{"compound": "bare W(110) as against amorphous SiO₂ with 4.1 × 10¹⁴ OH/cm²", "system": "initial uptake of tris(dimethylamino)silane with no inhibitor, at 10 Pa precursor", "method": "transition-state theory on r²SCAN+rVV10 (no better than guessing on published processes)", "remark": "this method missed its lab check on sticking probabilities; first steps on ideal surfaces, not a film's selectivity; one patch of a glass that a learned potential made; the slab has a lower form; this approach missed its lab check on selectivity; uptake on W(110) may be too high", "lg of the substrate-to-substrate uptake rate ratio, W(110) divided by SiO₂, T = 150 °C": 1.7, "lg of the substrate-to-substrate uptake rate ratio, W(110) divided by SiO₂, T = 250 °C": 2.8, "lg of the substrate-to-substrate uptake rate ratio, W(110) divided by SiO₂, T = 350 °C": 3.5}